First-principles data

Calculations on the gas-phase reaction GeHEt3 → GeHEt2 + Et with a collision-limit estimate on PBE0-D3(BJ) (remark: not checked against measurements) yield a log10 of an upper bound on the high-pressure rate constant in s⁻¹ (200 °C) of -13.1, a log10 of an upper bound on the high-pressure rate constant in s⁻¹ (300 °C) of -7.2 and a log10 of an upper bound on the high-pressure rate constant in s⁻¹ (400 °C) of -3.1.